When an ordered alloy formed by replacing 1 out of every 16 Ru atoms with Si in Ru in P6<sub>3</sub>/mmc, No. 194 (charge-neutral Ru<sub>15</sub>Si cell with P-6m2 symmetry, under [0001] uniaxial tensile stress, remaining stresses zero) is calculated with r²SCAN (remark: run without spin, though a magnetic state lies lower at the highest stress), the E<sub>strain</sub> at tensile strain ε = 11.2% is 203.5 meV atom⁻¹, the E<sub>strain</sub> at tensile strain ε = 12.5% is 242.7 meV atom⁻¹ and the E<sub>strain</sub> at tensile strain ε = 15% is 311.8 meV atom⁻¹.
When one He atom in Y<sub>2</sub>Si<sub>2</sub>O<sub>7</sub> in the amorphous state (at one cell's bottleneck, in a ring of 3 Y, 1 Si and 4 O atoms, centred 1.77 Å from the nearest atom of the undisturbed glass, closest contact He to O 2.12 Å, at the transition state) is calculated with r²SCAN+rVV10 (remark: a learned potential made the glass; bonds of the glass change), the highest harmonic vibrational wavenumber of the guest in the rigid glass is 700 cm^-1 and the guest harm. vib. freq. (2nd highest, glass fixed) is 370 cm^-1.
When α-Ga<sub>2</sub>O<sub>3</sub>:Nb (R-3c) with Nb_Ga on 3.12% of Ga sites, 1.3×10²¹ cm⁻³ (without spin-orbit coupling, periodic arrangement of neutral dopant atoms, undoped bulk r2SCAN cell dimensions) is calculated with r²SCAN (remark: not checked against measurements; dopant states pin the Fermi level, so the carrier count is an estimate), the lowest min.-spin Nb d-level centroid in the CB, E − E<sub>VBM</sub> is 5.57 eV, the E<sub>d</sub>,min − E<sub>V</sub> for the lowest minority-spin Nb d level in the conduction band is 5.44 eV, the top of the lowest minority-spin Nb d level in the conduction band above the valence band edge is 5.71 eV, the filling fraction of the lowest-lying minority-spin Nb d state in the conduction band is 0.0 % and the Nb character of the lowest minority spin Nb d-derived conduction-band level is 67 %.
We ran r²SCAN on a-In-Ga-Zn-O (In:Ga:Zn = 2:1:2) containing an O_i defect (charge -1, with O bonded to Zn at 1.96 Å, In at 2.10 Å, In at 2.11 Å, Zn at 2.11 Å) (remark: a learned potential made the glass) and found that its Bader effective charge of that O is -1.29 e.
When a sulfur atom occupying a silicon lattice site in 4H-SiC in P6<sub>3</sub>mc, No. 186 (4H polytype, charge -1, spin 1/2, on the quasi-cubic site of Si, about Cs symmetry, nucleus: Si with 4 C at 1.88 to 1.89 Å, 1.88 Å from the atom with the most spin, mean of 2 alike) is calculated with r²SCAN on HSE06 geometries, the N↑ − N↓ in the atom's Voronoi cell is 0.015 electrons.
We ran r²SCAN+rVV10 on the reaction Ga(OCH3)2* + F* + CH3OH(g) → Ga(OCH3)3* + HF(g) at a top Ga atom (originally bonded to 3 N and 3 F) on GaN(0001) with three F for every four top Ga atoms (cell area 1.40 nm²) (remark: not checked against measurements; a state may be metastable; the polar slab has an unscreened field) and found that its ligand uptake energy (negative = exothermic) is 0.00 eV.
We ran r²SCAN on HSE06 geometries on a defect pair of a scandium atom occupying a hafnium lattice site and a carbon atom occupying an oxygen lattice site in m-HfO<sub>2</sub> (charge +2, spin 1/2, on the O site with 3 Hf at a mean 2.08 Å, about C1 symmetry, nucleus: Hf with 6 O at 2.07 to 2.20 Å and 1 C at 2.29 Å, 2.29 Å from the atom with the most spin) (remark: the isotropic part lacks core polarization) and found that its isotropic hyperfine coupling constant of ¹⁷⁷Hf is 35.1 MHz and its axial part (A∥ − A<sub>iso</sub>)/2 of the ¹⁷⁷Hf hyperfine tensor is 11.3 MHz.
When the gas-phase reaction Ru(acac)2(CO) + cyclo[NHSiH2NHSiH2] → RuH(cyclo[NSiH2NHSiH2])(acac)2(CO) (second reactant: a molecular model of a silazane ring of two Si; surface modeled: silicon nitride; acac: acetylacetonate) is calculated with ωB97X-D3(BJ) (remark: a structure keeps a stray imaginary mode), the separation between the H and N atoms of the second reactant's reacting bond is 1.00 Å and the MBO(H–N) for the reacting bond in the second reactant is 0.96.
When a defect pair of a hydrogen interstitial and a substitutional carbon impurity in diamond-cubic Ge in Fd-3m, No. 227 (at the measured lattice, charge 0, spin 1/2, about C3v symmetry, nucleus: C with 1 H at 1.11 Å and 3 Ge at 2.05 to 2.06 Å, part of the defect, 3.28 Å from the atom with the most spin) is calculated with DD-PBE0 on HSE06 geometries, the isotropic ¹³C hyperfine coupling constant is 82.4 MHz, the dipolar ¹³C hyperfine coupling constant T (A∥ = a<sub>iso</sub> + 2T) is 6.30 MHz and the N↑ − N↓ in the atom's Voronoi cell is 0.060 electrons.
We ran optB86b-vdW on r²SCAN geometries on Mg on Si's site in Ni3Si in Pm-3m (remark: not checked against measurements) and found that its heat of solution of magnesium (references: bulk Mg and bulk Si) is 1.53 eV.
We ran r²SCAN+rVV10//rev-vdW-DF2 on SiH<sub>3</sub>SiH<sub>2</sub>SiH<sub>2</sub> adsorbed on Si-terminated IrSi(011) (axes b < a < c) precovered with 7.6 Si per nm² (A = 1.57 nm²) (remark: the same calculation in rev-vdW-DF2 missed its lab check on clean surfaces; an adsorbate has partly split; an adsorbed state may be short-lived) and found that its adsorption energy difference from the bare surface (positive if weaker) is 1.49 eV.
When Cr segregated at the Σ5 (210)[001] symmetric tilt grain boundary in fcc Rh (Rh substitutional site, 1.1 Å off the boundary plane, 1 solute/0.81 nm²) is calculated with r²SCAN (remark: this method missed its lab check), the segregation energy relative to a substitutional site in bulk Rh (negative = favorable segregation) is -0.09 eV.
When gaseous Co(NH2)(chd) (name: amido(1,3-cyclohexadiene)cobalt) is calculated with G0W0@ωB97X-D3(BJ)//ωB97X-D3(BJ) (remark: not checked against measurements; a ground state's spin is unsure), the electron binding energy of occupied level 7, numbered downward from the highest with degenerate levels taken together is 8.9 eV, the electron binding energy of occupied level 8, numbered downward from the highest with degenerate levels taken together is 9.0 eV, the electron binding energy of occupied level 9, numbered downward from the highest with degenerate levels taken together is 9.5 eV, the electron binding energy of occupied level 10, numbered downward from the highest with degenerate levels taken together is 9.7 eV, the electron binding energy of occupied level 11, numbered downward from the highest with degenerate levels taken together is 10.6 eV and the electron binding energy of occupied level 12, numbered downward from the highest with degenerate levels taken together is 11.0 eV.
When a substitutional As at a Si dangling-bond site with two C and one N back bonds near the nitrided SiO<sub>2</sub>/4H-SiC(11-20) interface (4H-SiC side, 0.7 Å from interface no. 2) is calculated with HSE06 (remark: one site in one model), the total spin moment in charge state +1 is 1 μ_B, the distance from the As atom to its nearest bonded neighbor, N, in the +1 charge state is 1.839 Å, the partial charge of the arsenic atom from intrinsic atomic orbitals, charge state +1 is 1.02 e and the largest Hirshfeld atomic magnetic moment, on As, in charge state +1 is 0.44 μ_B.
We ran TASK on r²SCAN geometries on rhombohedral InGaZnO<sub>4</sub> (R3m) with Pb substituting for 25% of the Zn (3.1×10²¹ dopants per cm³) (Ga and Zn on separate crystal planes, periodically arranged neutral dopants, cell fixed to the undoped r2SCAN one, site point group m, spin-orbit interaction omitted) (remark: not checked against measurements; the host is distorted throughout the cell; one dopant per cell can't show mixed charge states) and found that its number of free charge carriers in the host bands per impurity atom is 0.00.
We ran PBEsol on a boron interstitial in NbSi<sub>2</sub> in P6<sub>2</sub>22, No. 180 (remark: not checked against measurements) and found that its formation energy above that of the most favorable B site, at the Si-rich extreme where the formation energy of a native defect falls to zero is 0.12 eV.